| Compound | Space group | Method | Remark | Result | measured |
|---|---|---|---|---|---|
| YScSe2 | P4/mmm | PET-OMat-S (machine-learned potential) | - | single-crystal elastic constant C44 6.24 GPa; Poisson's ratio (Hill) 0.362; polycrystalline longitudinal sound velocity 4.403 km s⁻¹; polycrystalline shear wave velocity 2.047 km s⁻¹; θD from elastic constants 243.1 K | - |
| Cd₃Mg | Pm3̄m | PBEsol | - | single-crystal elastic constant C44 9.62 GPa; Poisson's ratio (Hill) 0.400; polycrystalline longitudinal sound velocity 3.174 km s⁻¹; polycrystalline shear wave velocity 1.297 km s⁻¹; θD from elastic constants 159.5 K | - |
| Zn₆CdS₇ | R3m | PET-OMat-S (machine-learned potential) | - | single-crystal elastic constant C44 26.03 GPa; Poisson's ratio (Hill) 0.300; polycrystalline longitudinal sound velocity 5.095 km s⁻¹; polycrystalline shear wave velocity 2.721 km s⁻¹; θD from elastic constants 328.1 K | - |
| TlSiP | R3m | PBEsol | - | single-crystal elastic constant C44 29.48 GPa; Poisson's ratio (Hill) 0.271; polycrystalline longitudinal sound velocity 4.273 km s⁻¹; polycrystalline shear wave velocity 2.396 km s⁻¹; θD from elastic constants 273.9 K | - |
| Cu₃Nb | I4/mmm | PET-OMAD-S (machine-learned potential) | - | single-crystal elastic constant C44 85.79 GPa; Poisson's ratio (Hill) 0.385; polycrystalline longitudinal sound velocity 4.928 km s⁻¹; polycrystalline shear wave velocity 2.133 km s⁻¹; θD from elastic constants 305.4 K | - |
| CdGaAsO | R3m | MACE-MPA-0 (machine-learned potential) | - | single-crystal elastic constant C44 10.84 GPa; Poisson's ratio (Hill) 0.398; polycrystalline longitudinal sound velocity 4.009 km s⁻¹; polycrystalline shear wave velocity 1.652 km s⁻¹; θD from elastic constants 204.6 K | - |
| Zn₂BaGeSi | I4mm | SevenNet-0 (machine-learned potential) | - | single-crystal elastic constant C44 15.63 GPa; Poisson's ratio (Hill) 0.377; polycrystalline longitudinal sound velocity 3.529 km s⁻¹; polycrystalline shear wave velocity 1.566 km s⁻¹; θD from elastic constants 188.6 K | - |
| Pb2AlTaO6 | Fm-3m | WC | - | single-crystal elastic constant C44 114.7 GPa; Poisson's ratio (Hill) 0.272; polycrystalline longitudinal sound velocity 5.675 km s⁻¹; polycrystalline shear wave velocity 3.177 km s⁻¹; θD from elastic constants 458.8 K | - |
| PbY₂CdO₆ | R3 | SevenNet-l3i5 (machine-learned potential) | - | single-crystal elastic constant C44 43.47 GPa; Poisson's ratio (Hill) 0.338; polycrystalline longitudinal sound velocity 5.199 km s⁻¹; polycrystalline shear wave velocity 2.574 km s⁻¹; θD from elastic constants 349.6 K | - |
| Li₂MgSbS₄ | I4̄2m | PET-OMat-S (machine-learned potential) | - | single-crystal elastic constant C44 12.46 GPa; Poisson's ratio (Hill) 0.385; polycrystalline longitudinal sound velocity 4.339 km s⁻¹; polycrystalline shear wave velocity 1.877 km s⁻¹; θD from elastic constants 220.8 K | - |
| In₂AsSb | R3̄m | PET-OMAD-S (machine-learned potential) | - | single-crystal elastic constant C44 34.10 GPa; Poisson's ratio (Hill) 0.336; polycrystalline longitudinal sound velocity 3.472 km s⁻¹; polycrystalline shear wave velocity 1.724 km s⁻¹; θD from elastic constants 197.1 K | - |
| AlYO₃ | P3m1 | MACE-MPA-0 (machine-learned potential) | - | single-crystal elastic constant C44 26.04 GPa; Poisson's ratio (Hill) 0.277; polycrystalline longitudinal sound velocity 5.821 km s⁻¹; polycrystalline shear wave velocity 3.233 km s⁻¹; θD from elastic constants 455.0 K | AlYO3 (perovskite structure, Pnma): longitudinal speed of sound = 8.12 km/s (polycrystal), transverse speed of sound = 4.57 km/s (polycrystal) |
| IrLaAs₂ | R3̄m | PET-MAD-S 1.6 (machine-learned potential) | - | single-crystal elastic constant C44 60.75 GPa; Poisson's ratio (Hill) 0.268; polycrystalline longitudinal sound velocity 4.226 km s⁻¹; polycrystalline shear wave velocity 2.378 km s⁻¹; θD from elastic constants 287.6 K | - |
| Pt3In2S2 | R-3m | PET-OMAD-S (machine-learned potential) | doubtful: the cell is unstable against strain in DFT | single-crystal elastic constant C44 31.75 GPa; Poisson's ratio (Hill) 0.400 | - |
| GaCdAsSe | R3m | PET-OMat-S (machine-learned potential) | - | single-crystal elastic constant C44 22.13 GPa; Poisson's ratio (Hill) 0.286; polycrystalline longitudinal sound velocity 3.962 km s⁻¹; polycrystalline shear wave velocity 2.167 km s⁻¹; θD from elastic constants 240.9 K | - |
| Zn₂MgSSe₂ | I4̄m2 | PET-OMAD-S (machine-learned potential) | - | single-crystal elastic constant C44 27.46 GPa; Poisson's ratio (Hill) 0.334; polycrystalline longitudinal sound velocity 4.588 km s⁻¹; polycrystalline shear wave velocity 2.293 km s⁻¹; θD from elastic constants 271.6 K | - |
| BiZnRbF₆ | P312 | PET-MAD-S 1.6 (machine-learned potential) | - | single-crystal elastic constant C44 12.58 GPa; Poisson's ratio (Hill) 0.350; polycrystalline longitudinal sound velocity 3.071 km s⁻¹; polycrystalline shear wave velocity 1.474 km s⁻¹; θD from elastic constants 183.8 K | - |
| Al₄Rh₅W | P4/mmm | SevenNet-l3i5 (machine-learned potential) | - | single-crystal elastic constant C44 97.58 GPa; Poisson's ratio (Hill) 0.356; polycrystalline longitudinal sound velocity 5.551 km s⁻¹; polycrystalline shear wave velocity 2.627 km s⁻¹; θD from elastic constants 365.7 K | - |
| InScMg₂ | P4/mmm | PET-OMAD-S (machine-learned potential) | - | single-crystal elastic constant C44 45.40 GPa; Poisson's ratio (Hill) 0.311 | - |
| CsRb2Na3Bi2 | R-3m | MACE-MPA-0 (machine-learned potential) | - | single-crystal elastic constant C44 7.50 GPa; Poisson's ratio (Hill) 0.310; polycrystalline longitudinal sound velocity 2.318 km s⁻¹; polycrystalline shear wave velocity 1.215 km s⁻¹; θD from elastic constants 112.6 K | - |
| AlGa₂BAs₄ | P4̄2m | PET-OMAD-S (machine-learned potential) | - | single-crystal elastic constant C44 51.78 GPa; Poisson's ratio (Hill) 0.266; empirically estimated Vickers hardness 6.300 GPa; polycrystalline longitudinal sound velocity 5.171 km s⁻¹; polycrystalline shear wave velocity 2.920 km s⁻¹; θD from elastic constants 354.9 K | - |
| V₂ZrN | P4/nmm | PET-OMAD-S (machine-learned potential) | - | single-crystal elastic constant C44 30.27 GPa; Poisson's ratio (Hill) 0.345; polycrystalline longitudinal sound velocity 6.595 km s⁻¹; polycrystalline shear wave velocity 3.207 km s⁻¹; θD from elastic constants 459.6 K | - |
| CdAs₂ | I4₁22 | r2SCAN | - | single-crystal elastic constant C44 32.95 GPa; Poisson's ratio (Hill) 0.290 | - |
| AlCdPSe | R3m | PET-OMAD-S (machine-learned potential) | - | single-crystal elastic constant C44 25.21 GPa; Poisson's ratio (Hill) 0.311; polycrystalline longitudinal sound velocity 4.882 km s⁻¹; polycrystalline shear wave velocity 2.555 km s⁻¹; θD from elastic constants 296.4 K | - |
| CsGeSb | P3m1 | WC | - | single-crystal elastic constant C44 20.48 GPa; Poisson's ratio (Hill) 0.264; polycrystalline longitudinal sound velocity 3.109 km s⁻¹; polycrystalline shear wave velocity 1.761 km s⁻¹; θD from elastic constants 178.1 K | - |
| Zn3S2Te | I-4m2 | Stillinger-Weber (force field) | - | single-crystal elastic constant C44 26.62 GPa; Poisson's ratio (Hill) 0.354; polycrystalline longitudinal sound velocity 5.229 km s⁻¹; polycrystalline shear wave velocity 2.484 km s⁻¹; θD from elastic constants 293.4 K | - |
| In₅NP₂As₂ | R3m | PBEsol | - | single-crystal elastic constant C44 24.95 GPa; Poisson's ratio (Hill) 0.319; empirically estimated Vickers hardness 4.134 GPa; polycrystalline longitudinal sound velocity 4.346 km s⁻¹; polycrystalline shear wave velocity 2.241 km s⁻¹; θD from elastic constants 257.7 K | - |
| Sc2Rh4Cu2B | I4/mmm | SevenNet-0 (machine-learned potential) | - | single-crystal elastic constant C44 25.81 GPa; Poisson's ratio (Hill) 0.406; polycrystalline longitudinal sound velocity 4.857 km s⁻¹; polycrystalline shear wave velocity 1.930 km s⁻¹; θD from elastic constants 269.2 K | - |
| PbB₂S₃F₂ | P31m | rVV10 | - | single-crystal elastic constant C44 11.44 GPa; highest Gamma-point phonon wavenumber of the calculated cell 947.5 cm⁻¹; Poisson's ratio (Hill) 0.245 | - |
| MgLu2Zn | P4/mmm | MACE-MPA-0 (machine-learned potential) | - | single-crystal elastic constant C44 42.42 GPa; Poisson's ratio (Hill) 0.272; polycrystalline longitudinal sound velocity 3.292 km s⁻¹; polycrystalline shear wave velocity 1.843 km s⁻¹; θD from elastic constants 212.7 K | - |
| Cu₂CaBaP₂ | P3̄m1 | HSE06 | - | single-crystal elastic constant C44 42.71 GPa; Poisson's ratio (Hill) 0.211; polycrystalline longitudinal sound velocity 5.216 km s⁻¹; polycrystalline shear wave velocity 3.157 km s⁻¹; θD from elastic constants 377.1 K | - |
| PtLaP | P6̄m2 | PET-OMAD-S (machine-learned potential) | - | single-crystal elastic constant C44 52.10 GPa; Poisson's ratio (Hill) 0.309; polycrystalline longitudinal sound velocity 4.480 km s⁻¹; polycrystalline shear wave velocity 2.354 km s⁻¹; θD from elastic constants 286.1 K | - |